Simulation summary

We ran r2SCAN+rVV10 on CaSi(OH)6 (#146) and found that its net spin moment is 0.00 μB per atom.
We ran r²SCAN on HfNi3Al2 (P63/mmc) and found that its net spin moment is 0.00 μB per atom.
When Ni4O5 (#87) is calculated with r²SCAN, the net spin moment is 0.00 μB per atom.
When SrLuO2Br (Cmcm) is calculated with PBE, the net spin moment is 0.00 μB per atom.
We ran r²SCAN on CaReF6 (#225) and found that its net spin moment is 0.00 μB per atom.
When Lu2Bi2Hf3S12 (#1) is calculated with r2SCAN+rVV10, the net spin moment is 0.00 μB per atom.
When KMgP (#129) is calculated with HSE06, the net spin moment is 0.00 μB per atom.
We ran r²SCAN on Zr3TaOs3Si2 (#189) and found that its net spin moment is 0.00 μB per atom.